| formula | symmetry | case | theory | remark | result |
|---|---|---|---|---|---|
| cotunnite (PbCl2) | - | (1 1 0)-oriented surface, slab thickness = 5.4 Å | HSEsol | - | CBM depth below vacuum 2.89 eV |
| BeZn2Te3 | Imm2, No. 44 | - | HSE | - | lattice parameter along the a axis 4.214 angstrom; b-axis length 12.65 angstrom; c 5.994 angstrom; theoretical density 5.433 g cm⁻³; average nearest-neighbor distance 2.516 angstrom; minimum distance between any two atoms 2.439 angstrom |
| Cs2CaCd2O4 | C2/m, No. 12 | neutral Cd self-interstitial, 27-atom host supercell | DD-RSH-CAM | - | calculated widest band gap in the vicinity of the Fermi level 3.079 eV; calculated HOMO-LUMO gap 3.079 eV |
| SrCuO4 | P-1, No. 2 | (0 0 1)-oriented surface, slab thickness = 18.4 Å | PBEsol+DMFT | - | highest long-lived on-site d-electron moment in the paramagnetic (PM) phase 0.024 Bohr magnetons; largest unscreened (instantaneous) d-shell local moment 0.818 Bohr magnetons; quasiparticle mass enhancement 1/Z 1.010 |
| Ca2Pt3PdGe4 | P-4m2, No. 115 | neutral vacancy on the Ca sublattice, 30-atom host supercell | r²SCAN | - | average nearest-neighbor outward relaxation at the defect site -0.015 angstrom; displacement d_max of the most displaced host atom 0.053 angstrom |
| Hf2GeAs3 | P-4m2, No. 115 | neutral vacancy on the As sublattice (8-fold site), vs. pure elements, 24 atoms/cell | GGA-PBEsol | - | formation energy 1.57 eV |
| HfSn2S6 | C2/m | - | r2SCAN+D3(BJ) | - | median energy of optical excitations 5.788 eV |
| LuScTa2O8 | P2, No. 3 | - | DFT-LDA | doubtful: it includes the strain energy of another functional's geometry | E_f -3.56 eV atom⁻¹ |